crystal, space group, case, functional, remark, result
aqueous cleavage of the B-N bond of B(OH)2-NHB(NH2)2 (a cluster model of boron nitride) by HF, -, "3 additional explicit H₂O, etchant at 1 mol L⁻¹, alternative pathway (associative) rather than the lowest found", LC-ωPBE-D3(BJ)/SMD//B3LYP-D4, this method missed its lab check, maximum Gibbs energy rise from the reactants or any minimum to a later transition state at 25 °C 57.3 kJ mol⁻¹
Si(110) with a monolayer of H (one on each outermost Si atom), -, "etch step (*Si)(*SiH)2Si(OH) + H2O2(g) → (*SiH)2Si(OH)2 + *Si(OH) (H2O2 breaking the Si-Si back bond), simulation box with 1.25 nm² in-plane area", RPBE//r2SCAN+rVV10, not checked against measurements, reaction energy from separated reactants to product -3.87 eV
1T-HfS2, P-3m1, interstitial Cl atom (Cl_i), DD-RSH-CAM, a lower state may be missing; this method missed its lab check, lowest charge state that is stable -1 e
diamond (C), -, "substitutional Nb atom (Nb_C), defect density 1e20 cm-3, -1 charge state, 2 unpaired spins, electron-phonon scattering not included", PBEsol (partly with r2SCAN force constants) + T-matrix and Boltzmann transport, "the same calculation in r2SCAN missed its lab check on dopants that give free carriers; leaves out scattering by the defect's spin or reorientation; from a small supercell, whose images affect the defect strongly", mode-averaged phonon-defect scattering rate at 4 THz with only the interatomic force constants (IFCs) perturbed 1.1 ns⁻¹; mode-averaged phonon-defect scattering rate at 6 THz with only the interatomic force constants (IFCs) perturbed 7.4 ns⁻¹; mode-averaged phonon-defect scattering rate at 8 THz with only the interatomic force constants (IFCs) perturbed 59 ns⁻¹; mode-averaged phonon-defect scattering rate at 12 THz with only the interatomic force constants (IFCs) perturbed 140 ns⁻¹; mode-averaged phonon-defect scattering rate at 16 THz with only the interatomic force constants (IFCs) perturbed 170 ns⁻¹; mode-averaged phonon-defect scattering rate at 24 THz with only the interatomic force constants (IFCs) perturbed 120 ns⁻¹
bare TiN(100), -, "reaction MoCl5 → MoCl4* + Cl* at a full inhibitor layer of ethanol (bound by EtOH → C2H5O* + ½ H2; 6.7 per nm²), 1.78 nm² cell, gas at 10 Pa", transition-state theory on r2SCAN+rVV10, "not checked against measurements; an unconfirmed saddle; each molecule is taken to wait as the bound ion; the adsorbed precursor is ionized, so this holds only at about one per cell; with estimated vibrations", "Arrhenius activation energy Ea with the adsorbed state as initial state, T = 400 °C 0.66 eV; log10 of the forward prefactor in s⁻¹ at 400 °C, with the adsorbed state as the initial state 10.8; log k (base 10, k in s⁻¹) for the surface reaction from the adsorbed state at 400 °C 5.9; log10(r_fwd / s⁻¹) per site at 400 °C, reverse reaction neglected 3.6"
a-InGaZnO4 (cooling rate 270 K/ps), -, "O atom (bonded to 1 In, 1 Ga and 2 Zn; 3.09 Å from the defect) at interstitial H (charge -1; as H on metal; nearest metals Ga at 1.6 Å, Zn at 2.3 Å, Zn at 2.5 Å, In at 3.1 Å and Ga at 3.1 Å)", r²SCAN, "not checked against measurements; a learned potential made the glass; usually not the lowest form at this charge; without the cell's charged background, about 0.2 eV higher per unit of positive charge; with the core hole its sign may differ", O 1s XPS binding energy shift (initial-state approximation) referenced to the mean of all O sites in the defect-free film 0.00 eV; initial-state chemical shift of the O 1s XPS binding energy from the same atom's defect-free value -0.05 eV
delafossite CoPdO2, -, -, RPBE, -, hexagonal lattice constant a 2.892 Å; c-axis length of the hexagonal unit cell 17.989 Å
B/Gd co-substituted wurtzite AlN with cation-site fractions of 4.17% B and 4.17% Gd, -, "no applied stress, one SQS realization with cell contents Al44B2Gd2N48, uniformly poled (one domain)", r²SCAN, not checked against measurements, "piezoelectric coefficient e33 1.46 C/m2; piezoelectric coefficient e31 -0.54 C/m2; piezoelectric coefficient e15 -0.30 C/m2; e31,f -0.98 C/m2"
the gas-phase dissociation SiH3Me → SiH2Me + H, -, -, B2GP-PLYP-D3(BJ)//ωB97X-D3(BJ), not checked against measurements, dissociation energy at 0 K 3.85 eV
third intermediate in the aqueous cleavage of the Ge-O bond of GeF3-OSiH3 (a cluster model of SiGe's oxide) by HF2⁻, -, "3 further explicit waters, etchant at 1 mol/L, associative path; at this point: adduct", ωB97M-V/SMD//B3LYP-D4, -, Ge–O(leaving group) Wiberg bond index 0.42; IAO partial charge of the central Ge 1.88 e; net atomic charge of the leaving O from IAO population analysis -0.84 e
IrAl, Pm-3m, "free-standing 1.82 nm thick (111) film, 21 atomic layers, both faces Al-terminated, 300 K, current along [1-21]", r²SCAN, not checked against measurements, conductance per unit width in the ballistic limit (Fermi energy shifted by -0.2 eV) 11.3 G₀/nm; conductance per unit width in the ballistic limit (Fermi energy shifted by -0.1 eV) 9.54 G₀/nm; conductance per unit width in the ballistic limit (Fermi energy shifted by +0.1 eV) 7.98 G₀/nm; conductance per unit width in the ballistic limit (Fermi energy shifted by +0.2 eV) 6.91 G₀/nm
the reaction RhCp(CO)2* + O* → Rh(cyclo[CCHCHCHCH])(CO)2* + OH* on Rh(111) precovered with 5.1 O per nm², -, 1.57 nm² cell, optB88-vdW//rev-vdW-DF2, the same calculation in rev-vdW-DF2 missed its lab check on clean surfaces' barriers, reaction barrier referenced to the separately adsorbed reactants 1.82 eV
aqueous oxidation of the Si-Si bond of SiF-Si under the dimer of a nine-atom cage cut from Si(100) and capped with H (a cluster model of silicon) by peracetic acid, -, "3 additional explicit water molecules, 1 M etchant, stepwise oxidation", B3LYP-D4/C-PCM, this method missed its lab check, Gibbs free energy increase at 25 °C between the two points that define the ωB97M-V barrier 69.8 kJ mol⁻¹
F-atom loss on electron ionization of gaseous SbFCl (products: SbCl⁺ + F + 2 e⁻), -, -, PBE0-D3(BJ)//ωB97X-D3(BJ), not checked against measurements, thermodynamic threshold (T = 0 K) 12.67 eV
a free-standing (112) film of 8 cation layers cut from tetragonal (P42/nmc) ZrO2, -, "indexed on a 3.6 × 3.6 × 5.2 Å cell, with 1 HF taken up on each face per 37 Å² cell", r2SCAN+rVV10, not checked against measurements; it may have no barrier to the lower form; only metastable, "average Bader charge per cation in cation layer 1 from each surface, both sides averaged 2.66 e; average Bader charge per cation in cation layer 2 from each surface, both sides averaged 2.66 e; average Bader charge per cation in cation layer 3 from each surface, both sides averaged 2.70 e; average Bader charge per cation in cation layer 4 from each surface, both sides averaged 2.68 e"
α-AlF3(01-12) decorated with a single added AlF3 unit, -, "reaction Al* + 3 F* + 2 SiBr4(g) → AlFBr2(g) + 2 SiFBr3(g) at the added Al atom (originally bonded to 5 F), periodic surface cell, 1.92 nm² in area", HSE06-D3(BJ)//r2SCAN+rVV10, r2SCAN+rVV10 missed its lab check on which materials etch, net reaction energy per atom removed 2.65 eV